First-principles data

TaHf2Se6 (C2/m); PBEsol; DOS near EF (about ±0.2 eV): 0.315 states/eV per atom